| Compound | Space group | Case | Theory | Result |
|---|---|---|---|---|
| AgInSe2 | Pmn21 | - | r2SCAN | N(E) within ~0.4 eV of EF 0.066 states/eV per atom; max. Γ phonon freq. (computed cell) 239.2 cm^-1 |
| ZnPt2Si2 | C2/m | - | optB86b-vdW | N(E) within ~0.4 eV of EF 0.271 states/eV per atom |
| Ag2BrICl2 | P1, no. 1 | - | rVV10 | N(E) within ~0.4 eV of EF 0.610 states/eV per atom; Voigt–Reuss–Hill shear modulus 6.64 GPa; modulus of elasticity (Hill average) 18.14 GPa; max. Γ phonon freq. (computed cell) 239.0 cm^-1; ΔE_mix vs. Pm Ag2BrCl3 and Pm Ag2BrI3 -8.476 meV/atom; Hill-averaged Poisson ratio 0.365 |
| MoW2Ru3Ni6 intermetallic | C2/m, no. 12 | - | vdW-DF | N(E) within ~0.4 eV of EF 0.824 states/eV per atom |
| barium sodium oxide Ba2NaO3 | Immm, no. 71 | - | HSE06 | N(E) within ~0.4 eV of EF 0.839 states/eV per atom |
| WCo3AlCu intermetallic | I4/mmm, no. 139 | - | r2SCAN | N(E) within ~0.4 eV of EF 0.659 states/eV per atom; spin polarization near EF -9.73 %; maximum local spin moment 1.633 μB |
| W4SnS3Se7 | P3m1, no. 156 | - | LDA | N(E) within ~0.4 eV of EF 0.468 states/eV per atom |
| Pb2ZnBeSbPAs2 | P1, no. 1 | - | r2SCAN | N(E) within ~0.4 eV of EF 0.101 states/eV per atom; max. Γ phonon freq. (computed cell) 521.0 cm^-1; ΔE_mix vs. P1 BeZnPb2P2As2 and P1 BeZnPb2Sb2As2 12.54 meV/atom |
| SrAgIn intermetallic | Imm2, no. 44 | - | rev-vdW-DF2 | N(E) within ~0.4 eV of EF 0.566 states/eV per atom |
| Ag4InSn intermetallic | Amm2, no. 38 | - | r2SCAN+SOC | N(E) within ~0.4 eV of EF 0.242 states/eV per atom |
| Pd5Ag4 | I4/mmm | - | optB88-vdW | N(E) within ~0.4 eV of EF 0.683 states/eV per atom |
| VHfTaC3 | P-3m1 | - | r2SCAN | N(E) within ~0.4 eV of EF 0.320 states/eV per atom |
| HfFePt2 | P4/mmm | - | r2SCAN | N(E) within ~0.4 eV of EF 0.458 states/eV per atom; spin polarization near EF -53.91 %; max. Γ phonon freq. (computed cell) 210.4 cm^-1; maximum local spin moment 2.656 μB |
| magnesium aluminum boride MgAlB4 | P6/mmm, no. 191 | m/n superlattice, m = 1, n = 1 | LDA | N(E) within ~0.4 eV of EF 0.115 states/eV per atom; ħω_p (directional average) 6.339 eV; ħω_p,ab 6.625 eV; c-axis Drude plasma frequency 5.724 eV; ρ0λ averaged over transport directions 14.23 10⁻¹⁶ Ω m²; basal-plane ρλ 13.38 10⁻¹⁶ Ω m² |
| FeNi5 | P2/m | - | r2SCAN+rVV10 | N(E) within ~0.4 eV of EF 0.750 states/eV per atom; spin polarization near EF -64.44 %; maximum local spin moment 3.151 μB |
| NbNi3 intermetallic | Fmmm, no. 69 | - | LDA (VWN) | N(E) within ~0.4 eV of EF 0.522 states/eV per atom |